amorphous indium gallium zinc oxide with an atomic ratio of In:Ga:Zn = 5:1:6, Zn atom (bonded to 4 O; 3.73 Å from the defect) at interstitial H (charge -1; as H on metal; nearest metals Zn at 1.6 Å, Zn at 1.9 Å, In at 2.0 Å, Zn at 2.2 Å and In at 3.4 Å)
functional: r²SCAN
remark: such values missed their lab check; a learned potential made the glass; usually not the lowest form at this charge
C_Q(⁶⁷Zn): 15.1 MHz
electric-field-gradient (EFG) asymmetry η: 0.58

cubic Y2O3 (Ia-3), vacancy of Y, on the Y site with 6 O neighbours at a mean 2.28 Å, net spin 1 μB at charge 0 and 0 μB at charge -1
functional: HSE
remark: one charge is never the lowest (negative U); such energies were too low in their lab check
vertical luminescence energy for conduction-band electron capture, initial defect charge 0: 2.00 eV
vertical excitation energy from the defect level to the CBM, initial charge state -1: 5.11 eV

an O vacancy with added N near the interface of orthorhombic HfO2(100) on amorphous SiO2, 0.7 Å into the orthorhombic HfO2 from interface 1
functional: HSE
remark: one site in one model; the defect moves or rebonds away from this site
total spin magnetic moment (q = +4): 1 Bohr magnetons
d$_{min}$ of the N atom (bond to O, q = +4): 1.302 Å
Q(N) from IAO analysis, charge state +4: 0.08 e
largest atomic Hirshfeld spin population, on N, charge state +4: 0.51 Bohr magnetons

reaction N2H4* → 2 NH2* on Ru(0001) precovered with 2.0 tmm per nm², 1.02 nm² cell, tmm: trimethylenemethane
functional: RPBE//rev-vdW-DF2
remark: not checked against measurements
reaction energy E$_{rxn}$, non-interacting separate adsorbates: -1.81 eV

ScF3(100) at its fivefold site, reaction ScI* + F* + HI(g) → ScI2* + HF(g) at a top Sc atom (originally bonded to 5 F), 1.62 nm² cell
functional: rev-vdW-DF2//r2SCAN+rVV10
remark: not checked against measurements; a state may be metastable; includes a rearrangement of the surface
reaction energy of the ligand's uptake: 0.34 eV

Co (Fm-3m), open step along [11-2] on the (111) surface, unreconstructed, one layer high, from the vicinal (243) surface with terraces 7.3 Å wide, for the Co atom with 11 neighbours within 2.94 Å
functional: GGA-PBEsol
outward relaxation perpendicular to the vicinal surface relative to the bulk-terminated position: 0.05 Å
mean bond strain with respect to the bulk crystal: -0.3 %
ε$_{d}$ − E$_{F}$ (occupied states only): -2.26 eV
on-site magnetic moment m: 1.65 Bohr magnetons

amorphous SiO2 with 2.1 OSiMe3 and 2.1 OH per nm², etch step (*O)3Si(OSi(CH3)3) + HF(g) + H2O(g) → (*O)2SiF(OSi(CH3)3) + *OH + H2O(g) (HF breaking the Si-O back bond, with H2O as the proton's relay), at the Si that starts bonded to O at 1.59, O at 1.61, O at 1.65 and O at 1.65 Å, whose 1.61 Å bond breaks, 1.45 nm² cell
functional: r2SCAN+rVV10
remark: one patch of a glass that a learned potential made; one site of one small amorphous model
change in outward dipole moment per cell after the reaction step and removal of any gaseous product, relative to the surface before the step: 0.09 e Å

Ti_Ta in a-Ir$_{45}$Ta$_{55}$, mean over sites
functional: RPBE on r2SCAN geometries
remark: not checked against measurements; a learned potential made the glass; only 2 sites gave a value
E$_{sub}$ (vs. bulk Ti and bulk Ta): -0.41 eV

two-atom system of uncharged Os and Ir in free space, lowest electronic state found, head-on collision, by centre-of-mass energy
functional: scalar-relativistic MP2
remark: not checked against measurements
distance of closest approach at 300 eV: 1.000 Å

amorphous In-Ga-Zn oxide (In:Ga:Zn = 2:3:1), O atom (bonded to 2 Ga and 1 Zn at 1.83 to 1.97 Å), defect-free, quenched sample 4
functional: LAK on r2SCAN geometries
remark: such values missed their lab check; a learned potential made the glass
¹⁷O quadrupole coupling constant (C_Q): 3.98 MHz

the reaction Ti(N(CH3)2)2Cl2* → Ti(CH3NCH2)(N(CH3)2)Cl2* + H* on Si-terminated C49-TiSi2(021) (axes a < c < b)
functional: r2SCAN+rVV10//rev-vdW-DF2
remark: the same calculation in rev-vdW-DF2 missed its lab check; the barrier may be too low, as DFT didn't follow the whole path
E$_{TS}$ − E$_{IS}$, with the adsorbed reactant as initial state: 0.75 eV
transition-state energy relative to the gas-phase reactant: -1.14 eV

otherwise clean GaN(10-10), reaction SiH4(g) + NH2* → NH(SiH3)* + H2(g) (exchange with a surface group; the molecule's Si atom gives one of its own H atoms to the leaving group, and takes the surface's) at a surface Ga atom, a neighbouring N bears H, 1.32 nm² cell
functional: HSE06-D3(BJ)//r2SCAN+rVV10
remark: not checked against measurements; a higher saddle may lie on the way; the reference surface relaxed to a lower form; the saddle covers only a later part of the step; the surface rearranged as it relaxed
activation barrier relative to the start of the reaction pathway: 2.69 eV
TS energy vs. separated reactants: 0.31 eV

gallium phosphide (GaP) (F$\bar{4}$3m, no. 216), Ga knock-on, bonded to 4 P, 144-atom cell at 0 K, kicked along [0.27 -0.77 1], 48° from pointing at a bonded neighbour, on a line that passes 0.9 Å from the Ga atom 3.8 Å ahead, one trajectory after a recoil of 13.1 eV
functional: r2SCAN molecular dynamics
ΔE$_{pot}$ at 6.77 fs (relative to the pristine crystal): 0.73 eV
ΔE$_{pot}$ at 8.69 fs (relative to the pristine crystal): 1.13 eV
ΔE$_{pot}$ at 12.65 fs (relative to the pristine crystal): 1.97 eV
ΔE$_{pot}$ at 18.93 fs (relative to the pristine crystal): 2.85 eV
ΔE$_{pot}$ at 25.66 fs (relative to the pristine crystal): 3.47 eV
ΔE$_{pot}$ at 40.69 fs (relative to the pristine crystal): 6.04 eV

bare AlN(10-10), band of the antisymmetric N-C stretch of CH3 bonded to N (one mode per cell) at the reacting site after the step SiMe3(NMe2) → SiMe3* + NMe2*, 0.9 nm² cell
functional: GGA-PBEsol
remark: the product may have lower forms
bond length averaged over the stretching bonds: 1.442 Å

pristine α-Al$_{2}$O$_{3}$(0001), surface Al atom (bonded to 3 O, and to C of the adsorbate; 0.3 Å above the adsorbate-free surface's top heavy atom) beside intact adsorbed BMe3, coverage 0.73 per nm²
functional: r2SCAN+rVV10
shortest Al–O bond: 1.70 Å
length of the longest aluminum–oxygen bond: 1.77 Å
surface–adsorbate Al–C bond length: 2.13 Å

SiH$_{3}$SiH$_{2}$ on the (111) surface of iridium precovered with 7.8 chlorine atoms per nm², 1.03 nm² cell
functional: RPBE//rev-vdW-DF2
remark: the same calculation in rev-vdW-DF2 missed its lab check on clean surfaces; a bond is so stretched that an adsorbate may be little more than its pieces; the search may have missed a lower arrangement of the layer
E$_{f}$ (vs. SiH$_{4}$(g), H$_{2}$(g)): -0.52 eV